Computed values

Ta<sub>2</sub>Mo<sub>2</sub>O<sub>11</sub> [No. 166] by G0W0 from r2SCAN => lowest direct r2SCAN+G0W0 bandgap 4.58 eV, smallest vertical gap minus band gap by single-shot GW on r2SCAN orbitals 0.01 eV
Li3Mg2Zn2NbS8 [P-4], (110) surface by DFT (r2SCAN) => surface energy 0.45 J/m²
Ni<sub>5</sub>Zn<sub>2</sub>SiB<sub>2</sub> [No. 127], (110) face, slab: large by learned potential, on a structure that it relaxed and DFT didn't => H adsorption energy from a machine-learned potential (geometry optimized with that potential, not DFT) -0.56 eV, E<sub>ads</sub> of OH (MLIP energy and geometry, no DFT relaxation) -1.09 eV, E<sub>ads</sub> of CO (MLIP energy and geometry, no DFT relaxation) -1.41 eV
Gd<sub>6</sub>MoO<sub>12</sub> [No. 148] by DFT (r2SCAN) => largest atomic magnetic moment 6.83 μ_B, saturation magnetization 0.00 T, energy of the lowest non-ferromagnetic order relative to the ferromagnetic state -5 meV per magnetic atom
BaNd<sub>2</sub>Sc<sub>2</sub>O<sub>7</sub> [No. 136] by DFT (r2SCAN) (remark: 4f moments left out) => total magnetic moment per atom 0.00 Bohr magnetons per atom
Sc4GeTe3 [Cmmm] by DFT (r2SCAN) => ρ 5.39 g/cc, ΔE vs. competing phases 15 meV atom⁻¹, cohesive energy 4.62 eV/atom, DOS at the Fermi level 0.49 per eV per atom
LaReBeB<sub>3</sub> [No. 55] by DFT (r2SCAN) => cell volume per atom 12.0 Å3/atom
AlSi<sub>2</sub>C<sub>2</sub>N [No. 36] by DFT (r2SCAN) => elastic shear modulus 170 GPa, modulus of elasticity 405 GPa
Sr<sub>3</sub>Sc<sub>2</sub>O<sub>5</sub>Cl<sub>2</sub> [No. 139] by DFT (r2SCAN) => K<sub>0</sub> 81 GPa
Y4N2Te3 [Pnna] by DFT (r2SCAN) => ρ 5.43 g/cc, ΔE vs. competing phases -5 meV atom⁻¹, cohesive energy 5.47 eV/atom
Rb<sub>3</sub>Ti<sub>8</sub>O<sub>8</sub>N<sub>4</sub> [No. 11] by DFT (r2SCAN) => elastic shear modulus 52 GPa, modulus of elasticity 139 GPa
Zn2GaAlAs2S2 [Pm] by DFT (r2SCAN) => total magnetic moment per atom 0.00 Bohr magnetons per atom
Li<sub>2</sub>CdGeO<sub>4</sub> [No. 31] by hybrid DFT (HSE06) => computed VBM–CBM gap 4.22 eV
NaAlSi [P4/nmm] by r2SCAN+rVV10 => elastic shear modulus 28 GPa, modulus of elasticity 70 GPa
La4NiS3 [P2/c] by DFT (r2SCAN) => elastic shear modulus 27 GPa, modulus of elasticity 72 GPa
PtTi15O32 [Fmmm] by DFT (r2SCAN) => formation energy from the elements -3.14 eV/atom
Ta<sub>6</sub>W<sub>5</sub>Hg<sub>2</sub> [No. 139] by DFT (r2SCAN) => cell volume per atom 17.7 Å3/atom
Dy4Cu6S9 [P-3m1] by DD-RSH-CAM (remark: 4f levels left out) => computed excess of the smallest direct bandgap over the fundamental bandgap at the DD-RSH-CAM level 0.30 eV
La<sub>6</sub>VO<sub>12</sub> [No. 148] by DFT (r2SCAN) => cell volume per atom 15.7 Å3/atom
BiAlTeO6 [Pna21] by r2SCAN (on a learned potential's structures, which DFT didn't relax again where its forces were small, with any size correction from that potential's own relaxations) => O vacancy migration barrier along the lowest-energy path 1.52 eV
Rh<sub>2</sub>Pd<sub>6</sub>Zn<sub>6</sub>Te [No. 99] by DFT (r2SCAN) => ΔE vs. competing phases 53 meV atom⁻¹
W<sub>3</sub>Si<sub>4</sub> [No. 139], (103) face by DFT (r2SCAN) => workfunction 4.98 eV
La2MgSnO6 [P21/c] by DFT (r2SCAN) => cell volume per atom 13.0 Å3/atom
silicon mononitride [No. 61] by DD-r2SCANH => computed VBM–CBM gap 3.99 eV
PdAlTe<sub>2</sub> [No. 164], scheme: MBD-FI, parts: layers by HSE06 without dispersion (on r2SCAN+rVV10's structures) => E<sub>exf</sub> (HSE06, no dispersion) -0.2 meV/Å²
Y<sub>8</sub>Ru<sub>3</sub>Pd<sub>21</sub> [No. 225] by DFT (r2SCAN) => formation energy from the elements -0.73 eV/atom
Nd24C2O35 [P-1] by DFT (r2SCAN) => formation energy from the elements -3.44 eV/atom
Ti<sub>2</sub>Ta<sub>2</sub>C<sub>2</sub>Bi [No. 194] by DFT (r2SCAN) => ρ 11.06 g/cc, ΔE vs. competing phases 77 meV atom⁻¹, cohesive energy 6.72 eV/atom, DOS at the Fermi level 0.52 per eV per atom
Pt6CuGe [Fm-3m], (211) surface by DFT (r2SCAN) => surface energy 1.72 J/m²
potassium trifluorostannate(II) [No. 19] by hybrid DFT (HSE06) => computed smallest direct band-gap energy E<sub>g</sub>,dir 4.55 eV, computed E<sub>g</sub>^SOC 4.29 eV
Ta<sub>36</sub>AuSi<sub>17</sub>C<sub>18</sub> [No. 187], (10-11) face by DFT (r2SCAN) => surface energy 2.37 J/m²
Ti<sub>2</sub>TaO<sub>6</sub> [No. 12] by r2SCAN+U => K<sub>0</sub> 246 GPa